Computed values

[HSE06@PBE] AlGaInP3 in No. 156: theoretical largest energy gap near the Fermi level = 1.784 eV, theoretical energy separation between the highest filled and lowest empty states = 1.784 eV
[GGA-PBEsol] ZrHf3O8 in No. 38, neutral O-site vacancy (site 1 of 6), 24-atom supercell, elemental reference states: formation enthalpy = 6.3 eV
[PET-MAD-S 1.6 (machine-learned potential)] MoIrO5 in No. 38: volume per atom = 13 Å³/atom
[GGA-PBEsol] VMn in No. 221: enthalpy of formation = -0.3 eV atom⁻¹
[revPBE] Hf3Sc in No. 194: electronic density of states near the Fermi level (within about 0.4 eV) = 0.898 states/eV per atom
[SevenNet-l3i5+D3(BJ) (machine-learned potential)] SnSi3C4 in No. 156, neutral Sn-site vacancy, 32-atom supercell, elemental reference states: formation enthalpy = 3.8 eV
[rev-vdW-DF2] NiIBr in R3m, sheet, 2 layers: largest on-site spin moment = 1.263 μ_B
[GGA-PBEsol] GeSnSi2O8 in No. 10: volume per atom = 9 Å³/atom